Computed values

crystal; functional; remark; activation barrier from the separately adsorbed reactants [eV]
reaction MoH2Cp2* + H* → MoH2(Cp)* + CpH* on Mo(321); rev-vdW-DF2; "this method missed its lab check; only an estimate, as no saddle converged"; 1.69
the reaction cyclo[C(C(CH2)2)CH(O)CHC(CH)CHCH]* + O* → cyclo[C(C(CH2)2)CH(O)CHC(C)CHCH]* + OH* on Ru(0001); optB88-vdW//rev-vdW-DF2; the same calculation in rev-vdW-DF2 missed its lab check; 1.49